DFT results

1. gas-phase reaction In(NEtMe)3 → In(NEtMe)2 + NEtMe: a collision-limit estimate on ωB97M(2)//PBE0-D3(BJ) (remark: not checked against measurements) log10 of an upper bound on the high-pressure rate constant in s⁻¹ (200 °C) -5.8, log10 of an upper bound on the high-pressure rate constant in s⁻¹ (300 °C) -1.3, log10 of an upper bound on the high-pressure rate constant in s⁻¹ (400 °C) 1.9